[HSE] interstitial O near the a-HfO2/a-In2O3 interface, d = 3.0 Å from interface 2 into a-HfO2, first shell: 3 Hf / 1 O (charge 0), 3 Hf (charge -2) (remark: one site in one model; this method missed its lab check): ε(0/-2) − E_VBM, a-In2O3 = 1.79 eV, Ec − E(0/-2), amorphous In2O3 = 0.25 eV, ε(0/-2) − E_VBM, a-HfO2 = 1.81 eV, Ec − E(0/-2), amorphous HfO2 = 3.75 eV